Computed values

r2SCAN+rVV10 predicts that Ba<sub>4</sub>P<sub>2</sub>O [Cmce, No. 64] has a crystal density of 4.74 g/cm3.
r2SCAN shifted to the HSE06 gap predicts that Li<sub>4</sub>CuNpO<sub>6</sub> [C2, No. 5] has a n(589 nm) at 32° from c of 2.02, a refractive index n along [010] at λ = 589 nm of 2.13 and a refractive index at 589 nm in a direction 16° from the a axis of 2.21.
r2SCAN predicts that YCu2 [Imma] has an electric field gradient V<sub>zz</sub> at Y of 0.91 ×10²¹ V/m², an electric field gradient asymmetry η at the yttrium nucleus of 0.61, an electric field gradient V<sub>zz</sub> at Cu of 3.46 ×10²¹ V/m², an electric field gradient asymmetry η at the copper nucleus of 0.26, a magnitude of the Cu quadrupole coupling constant of 18.4 MHz and a highest pure quadrupole resonance frequency of copper of 9.31 MHz.
r2SCAN gives Cr<sub>2</sub>RhIr [Cmmm, No. 65] a B<sub>0</sub> of 207 GPa.
r2SCAN+rVV10 shifted to the HSE06 gap gives Ca2Ga2O2Se3 [P-3m1] a calculated absorption onset energy minus bandgap of 2.31 eV, an absorption threshold for vertical transitions at α = 10 μm⁻¹ of 3.87 eV, a direct optical absorption coefficient α at λ = 589 nm of 0.32 per μm and an ideal solar cell efficiency η (thickness L = 0.5 μm, direct absorption) of 4.4 %.
r2SCAN+U predicts that FeSnSbO6 [P-31c] has a Sb 5s orbital occupancy per atom of 0.7, an antimony 5s band centre (filled states only, valence band top at zero) of -8.02 eV, a Sb 5p orbital occupancy per atom of 1.0, an antimony 5p band centre (filled states only, valence band top at zero) of -4.49 eV, an O 2p orbital occupancy per atom of 5.1 and an oxygen 2p band centre (filled states only, valence band top at zero) of -2.48 eV.
r2SCAN gives Y<sub>2</sub>PdAl<sub>6</sub> [P-3m1, No. 164] an electric field gradient V<sub>zz</sub> at Y of 5.05 ×10²¹ V/m², an electric field gradient asymmetry η at the yttrium nucleus of 0.00, an electric field gradient V<sub>zz</sub> at Pd of 1.47 ×10²¹ V/m², an electric field gradient asymmetry η at the palladium nucleus of 0.00, a magnitude of the Pd quadrupole coupling constant of 23.5 MHz and a highest pure quadrupole resonance frequency of palladium of 7.06 MHz.
r2SCAN gives Bi<sub>2</sub>MgIrO<sub>6</sub> [P2<sub>1</sub>/c, No. 14] a μ_Ir of 0.44 μB.